Formula, Symmetry, System, Theory, Remark, Smallest-magnitude principal value of the ¹⁷O hyperfine tensor [MHz], ¹⁷O principal hyperfine coupling constant (middle by magnitude) [MHz], Principal component of A(¹⁷O) with the largest absolute value [MHz], Core contribution to the ¹⁷O Fermi contact term [MHz]
monoclinic ZrO2, -, "Ti–La complex (Ti_Zr–La_Zr), charge -2, spin 1/2, about C1 symmetry, nucleus: O with 2 Zr at 2.03 to 2.06 Å and 1 Ti at 2.10 Å, 2.1 Å from the atom with the most spin", HSE06, -, -0.83, 3.68, 4.08, -0.03
alpha-Al2O3, -, "interstitial Mo atom (Mo_i), charge +2, spin 1, about S6 symmetry, nucleus: O with 4 Al at 1.89 to 2.13 Å and 1 Mo at 2.07 Å, 2.07 Å from the atom with the most spin, mean of 6 alike", HSE06, -, 0.32, -4.54, 4.83, 2.32
bixbyite Y2O3, -, "Zr–Ge complex (Zr_Y–Ge_Y), charge +1, spin 1/2, on the Y site with 6 O at a mean 2.28 Å and the Y site with 6 O at a mean 2.28 Å, about C1 symmetry, nucleus: O with 1 Ge at 1.85 Å and 3 Y at 2.34 to 2.52 Å, 1.85 Å from the atom with the most spin", HSE06, this charge is never the stable one, -36.3, -36.4, -75.8, 9.99
ordered Hf0.5Zr0.5O2, No. 7, "W–Ga complex (W_Hf–Ga_Hf), polar orthorhombic phase, Hf and Zr in alternate (001) planes, charge -1, spin 1, about C1 symmetry, nucleus: O with 1 Ga at 2.07 Å, 1 W at 2.17 Å and 2 Zr at 2.17 to 2.31 Å, 2.17 Å from the atom with the most spin", HSE06, -, 0.42, 2.17, -5.74, 0.81
beta-Ga2O3, No. 12, "Sr substituting for Ga (Sr_Ga), charge 0, spin 1/2, on the Ga site with 6 O at a mean 2.00 Å, about C1 symmetry, nucleus: O with 3 Ga at 1.86 to 2.05 Å, 2.38 Å from the atom with the most spin", HSE06, "a lower, rearranged state exists", -16.7, -17.3, -165, 42.3
monoclinic HfO2, -, "S–Ca complex (S_O–Ca_Hf), charge +1, spin 1/2, on the O site with 3 Hf at a mean 2.08 Å, about C1 symmetry, nucleus: O with 3 Hf at 2.04 to 2.13 Å, 2.62 Å from the atom with the most spin", HSE06, this charge is never the stable one, -5.54, -5.63, -22.8, 4.39
tetragonal SrTiO3, No. 140, "Pt substituting for Ti (Pt_Ti), charge +1, spin 1/2, about C1 symmetry, nucleus: O with 1 Pt at 1.95 Å, 1 Ti at 2.01 Å and 2 Sr at 2.65 to 2.69 Å, 1.95 Å from the atom with the most spin", HSE06, some of the distortion may be the host's own, 8.25, 9.58, -35.9, 11.8
rutile SnO2, P42/mnm, "In on Sn's site next to Sb on Sn's site, charge +1, spin 1/2, about Cs symmetry, nucleus: O with 2 Sn at 2.15 to 2.17 Å and 1 In at 2.28 Å, with the most spin", HSE06, -, 78.2, 79.4, -314, 113
alpha-quartz SiO2, -, "Na–N complex (Na_i–N_O), charge -1, spin 1/2, about C1 symmetry, nucleus: O with 2 Si at 1.63 Å, 4.08 Å from the atom with the most spin", HSE06, this charge is never the stable one, -10.3, -10.3, -12.7, 0.28
hafnon (HfSiO4), -, "Cu substituting for Hf (Cu_Hf), charge 0, spin 3/2, about Cs symmetry, nucleus: O with 1 Si at 1.63 Å, 1 Cu at 1.99 Å and 1 Hf at 2.14 Å, 1.99 Å from the atom with the most spin, mean of 2 alike", HSE06, "a lower, rearranged state exists; the ground state is unsure", -5.41, -5.71, -48.1, 11.4
rutile TiO2, -, "Y substituting for Ti (Y_Ti), charge 0, spin 1/2, about C1 symmetry, nucleus: O with 3 Ti at 1.92 to 2.05 Å, 2.75 Å from the atom with the most spin", HSE06, -, -0.45, -0.72, -14.0, 3.63